compound	space group	case	theory	result
monoclinic Li₂SnGeS₄	Cm	Sb-on-Ge substitution (SbGe), 1 in 4	r2SCAN+rVV10	total magnetization of the cell 1 Bohr magnetons; maximum atom-resolved spin moment 0.211 Bohr magnetons
monoclinic Ca₃Y₃As₂PS₃	Cm	-	HISS	K0 69 GPa
SrGe2	Pnma	Ba substituting for Sr (9-fold site), 1 in 8	PBEsol	energy of substitution 0.1 eV
SrRh₂Zn	-	thin (112̄0)-oriented layer, about 11 Å thick (on the ordered crystal's own axes), with Co for the outermost Rh	HSE06	calculated Eg 0.0 eV
BaPtGe3	I4mm	(100) surface, 6.8 Å film	HSE06	calculated Eg 0.0 eV
CdHgSeTe	R3m	(11-20) surface, 6.7 Å film	LDA	E_vac − E_CBM 4.6 eV
tetragonal LaRhGa₃	I4mm	-	PBEsol	K0 95 GPa
monoclinic CdAl₄As₂P₂S	Pm	-	PBEsol	hole eff. mass (directional harmonic avg.) 0.353 m0; median optical transition energy 4.571 eV; formation energy referenced to the R3m phases of CdAl₄P₄S and CdAl₄As₄S 4.377 meV/atom
tetragonal Co₂PdSi₂	P4/mbm	(100) surface plane, 6.6 Å film	r2SCAN	electronic DOS in a window of about ±0.2 eV centered on the Fermi energy 0.527 states/eV per atom; spin polarisation near the Fermi level -0.51 %; maximum atom-resolved spin moment 1.532 Bohr magnetons
monoclinic Y₂Sc₅AlN₈	C2/m	P-on-N substitution (PN) (next to 4 Sc and 2 Y), 1 in 16	SCAN+rVV10	calculated largest energy gap near the Fermi level 0.359 eV; calculated gap between the highest occupied and lowest unoccupied levels 0.359 eV
monoclinic Co₂PtCu₁₂Al	C2/m	neutral Al antisite on the Co site (AlCo), 32-atom cell	PBEsol	average displacement of first-nearest-neighbor atoms away from the defect site 0.022 angstrom; maximum displacement of a host atom from its unrelaxed position 0.042 angstrom
full-Heusler FeCo₂Ge	-	-	r2SCAN+rVV10	electronic DOS in a window of about ±0.4 eV centered on the Fermi energy 0.251 states/eV per atom; maximum atom-resolved spin moment 3.138 Bohr magnetons